| Formula | Symmetry | Functional | Remark | Formation energy per atom [eV/atom] | experimental value |
|---|---|---|---|---|---|
| tetragonal Ag2InAu | P4/mmm | PET-OMat-S (machine-learned potential) | - | 0.0 | - |
| cubic nickel monogermanide | P2_13 | MACE-MPA-0 (machine-learned potential) | - | -0.2 | - |
| monoclinic GaCu2BTe2Se2 | C2 | SCAN | doubtful: it includes the strain energy of another functional's geometry | -0.2 | - |
| monoclinic Ga2InNSb2 | Cm | HSE | doubtful: it includes the strain energy of another functional's geometry | 0.0 | - |
| trigonal Mo3Nb2HfN6 | P312 | MACE-MPA-0 (machine-learned potential) | - | -0.7 | - |
| hexagonal Hf3WSe8 | P-6m2 | r2SCAN-L | doubtful: it includes the strain energy of another functional's geometry | -1.1 | - |
| triclinic rubidium tribromide | P-1 | MS-PBEl | doubtful: it includes the strain energy of another functional's geometry | -1.0 | RbBr3 (Pnma): formation enthalpy = -100 kcal/mol, or -1.084 eV/atom (298 K) |
| NbTiN | P31m | r2SCAN+rVV10 | - | -1.3 | - |
| A15 V3Pt | Pm-3n | GGA-PBEsol | - | -0.5 | - |
| Mo2Sn3Si | Fmm2 | BEEF-vdW | - | 0.1 | - |
| rhombohedral Cd4HgS2Te3 | R3m | GGA-PBEsol | - | -0.4 | - |
| tetragonal Au2SbCuIn2 | P-4m2 | GGA-PBEsol | - | 0.0 | - |
| monoclinic Ga4MgO7 | C2/c | WC | doubtful: it includes the strain energy of another functional's geometry | -2.1 | - |
| rhombohedral SrLi4As2 | R-3m | GGA-PBEsol | - | -0.9 | - |
| tetragonal ZnSrCl4 | I4_1/a | r2SCAN+D3(BJ)-ATM | - | -2.2 | - |
| trigonal CaSrLi2As2 | P-3m1 | DFT-LDA | doubtful: it includes the strain energy of another functional's geometry | -1.1 | - |